1. BaSrS2O8 [R-3], at 5 gigapascals: PBEsol0+SOC lowest ω_opt(Γ) (< 0 if imaginary) 61.93 cm⁻¹